Computed values

Crystal & Symmetry & Case & Method & Remark & ⁶⁷Zn electric quadrupole coupling e²qQ/h [MHz] & Integrated spin magnetization in the atom's Voronoi volume [electrons] \\
\hline
zincite (zinc oxide) & - & Na$_{Zn}$–S$_{O}$ pair, charge 0, spin 1/2, about C3v symmetry, nucleus: Zn with 4 O at 1.98 Å, 3.15 Å from the atom with the most spin & PBEsol on HSE06 geometries & this charge is never the stable one; not a gapped ground state in this method & 1.55 & 0.001 \\
IGZO & #10 & Li$_{Zn}$–Zn$_{Ga}$ pair, Ga and Zn ordered in rows, charge -1, spin 1/2, about C1 symmetry, nucleus: Zn with 4 O at 1.97 to 1.99 Å, 1.97 Å from the atom with the most spin & PBEsol on HSE06 geometries & - & -4.47 & 0.013 \\
hafnon (hafnium silicate) & - & Zn$_{Hf}$ defect, charge -1, spin 1/2, about Cs symmetry, nucleus: Zn with 6 O at 2.06 to 2.26 Å, part of the defect, 2.7 Å from the atom with the most spin & PBEsol on HSE06 geometries & this charge is never the stable one & 15.0 & 0.007 \\